Calculated properties

Calculations on the reaction O-Ta(NMe2)4* + NH2 → O-Ta(NMe2)3(NMeCH2)* + NH3 (hydrogen abstraction by a radical; following O-H* + Ta(NMe2)5 → O-Ta(NMe2)4* + HNMe2; the grafted Ta is bonded to one O of the surface) on α-cristobalite SiO2(101) surface with 4.9 single silanol groups/nm² (computational cell spanning 1.63 nm^2) with r2SCAN+rVV10 (remark: so low a frequency is only rough) yield a lower bound on the imaginary frequency of the transition state of 131 cm^-1.